Computed values

r2SCAN+D4 gives Cu4SBr2 (P21) a V/N of 19 Å³ per atom.
r2SCAN+rVV10 predicts that GeAs2Te4 (R-3m, no. 166) has a mass per unit volume of 6.32 g/cc, an energy relative to competing phases of 22 meV atom⁻¹ and a cohesive energy of the solid of 2.89 eV atom⁻¹. In the lab, GeAs2Te4 (R-3m) shows a density of 6.26 g/cm³ (trigonal, X-ray density).